Crystal, System, Theory, Remark, TS energy vs. gas-phase reactant [eV]
the reaction H2* → 2 H* on Si-terminated TaSi2(10-12) precovered with 15.7 H per nm², 1.53 nm² cell, RPBE//rev-vdW-DF2, the layer has a lower arrangement that the search missed; the surface itself rearranges; counts from the reactant's rearranged layer; the search may have missed a lower arrangement of the layer; DFT didn't follow the whole path, 1.19